Simulation summary

- Ga2In8As3PSb6 in Pm: DFT-HSE06 (remark: doubtful: it includes the strain energy of another functional's geometry) ΔE_mix vs. R3m GaIn4As2Sb3 and R3m GaIn4P2Sb3 0.442 meV atom⁻¹
- WMoSe4 in R3m, neutral selenium-site vacancy (site 3 of 4), 24-atom cell: r²SCAN+rVV10 average outward breathing displacement of the defect's nearest neighbours -0.050 Å, largest displacement magnitude among host-lattice atoms 0.052 Å
- Co9B2Si4 in I-42m, neutral Si vacancy, 30-atom cell, from the pure elements: DFT-PBEsol defect formation enthalpy ΔHf 3.42 eV
- SrLaCuTe3(010) surface in P21/m, 4.4 Å film: WC calculated E_gap 2.00 eV
- LiZrCu4 in F-43m: MACE-MPA-0 (machine-learned potential) volume 14.2 Å3/atom
- In2AlGaP2As2 in P2: DFT-PBEsol volume 24.0 Å3/atom
- AuAl in Pnma, silver substituting for gold, 25% Ag: DFT-r2SCAN (remark: doubtful: the cells may differ in a second way, such as a distortion that only some of them made, so their differences needn't come from the stated change) DOS within ~0.4 eV of EF 0.210 states/eV per atom
- LaLuO3 in P63/mmc, (11-20) surface, 5.7 Å film: DFT-HSE06 E_vac − E_CBM 1.36 eV
- CuSnBi in F-43m, neutral copper-site vacancy, 24-atom cell: WC calculated energy gap between occupied and unoccupied states 0.000 eV
- In4Sn4BiSb3 in P3m1: DFT-r2SCAN formation enthalpy 0.01 eV atom⁻¹
- NaInSe2 in R-3m, mercury substituting for indium, 1 in 7: DFT-PBEsol energy of substitution 1.97 eV
- Sc2Al3Ge2, (100) film, about 10 Å thick (on the ordered crystal's own axes), with Mg for the outermost Al: DFT-HSE06 DOS within ~0.2 eV of EF 0.280 states/eV per atom